## intermetallic MnCoPt6 (P4/mmm)
PET-OMat-S (machine-learned potential) results
energy of formation: -0.21 eV/atom